First-principles data

With rev-vdW-DF2, we obtain for a two-dimensional structure of monoclinic Sn3Hf2S9Se [Cm, No. 8] (thickness of 2 layers) an ionisation energy of 6.4 eV.